Computed values

| Formula | Symmetry | Case | Method | ∫(ρ↑ − ρ↓) dV over the atom's Voronoi cell [electrons] |
|---|---|---|---|---|
| α-Al2O3 | R-3c | C on O's site next to C on O's site, charge -1, spin 1/2, about C1 symmetry, nucleus: C with 1 C at 1.59 Å and 3 Al at 1.94 to 1.99 Å, part of the defect and with the most spin | r2SCAN on HSE06 geometries | 0.531 |